Computed values

AuSbO4 in I-4, no. 82 was studied in DFT-PBEsol (remark: without LO-TO splitting), where its top zone-centre optical mode equals 705 cm-1.